DFT-r2SCAN gives Au2Ag4Ca4O9 (P-3, No. 147) (treated as non-magnetic) an enthalpy of formation of -1.29 eV per atom.
DFT-r2SCAN predicts that Th8O (Fm-3m, No. 225) has a D_calc of 11.75 g cm⁻³, an E_coh per atom of 6.19 eV per atom and a N(EF) of 0.817 per eV per atom.
r2SCAN+rVV10 with HSE06 band edges predicts that cubic CdTe(110) covered by cubic LiCl(100) has a VBM of LiCl relative to CdTe of -2.72 eV and a CBM of LiCl relative to CdTe of 3.88 eV.
r2SCAN+rVV10 gives rhombohedral Ni3C(10-14) on a cubic ZnS(110) substrate (remark: this method failed a lab check: work of separation) a W_sep of 1.94 J/m2.
r2SCAN+rVV10 with HSE06 band edges gives orthorhombic Bi2SiO5(100) covered by cubic CuCl(100) a VBM of CuCl relative to Bi2SiO5 of 2.65 eV and a CBM of CuCl relative to Bi2SiO5 of 1.28 eV.
r2SCAN+rVV10 gives rhombohedral Al2O3(0001) on a triclinic In4Sn3O12(001) substrate a W_sep of 1.90 J/m2, a shortest interatomic distance across the interface of 1.77 Å and an interface dipole Δ of 0.466 eV.
r2SCAN+rVV10 with HSE06 band edges gives 4H SiC(10-10) covered by tetragonal LuVO4(110) a VBM of LuVO4 relative to SiC of -2.74 eV and a CBM of LuVO4 relative to SiC of -1.46 eV.
r2SCAN+rVV10 predicts that cubic BaS(100) on a hexagonal PrBr3(11-20) substrate has a W_sep of 0.191 J/m2, a shortest interatomic distance across the interface of 3.45 Å and an interface dipole Δ of -0.0557 eV.